compound	space group	theory	density of states N(E) averaged over approximately E_F ± 0.2 eV [states/eV per atom]
Nb5Mo	P4/mmm, no. 123	SOGGA	1.186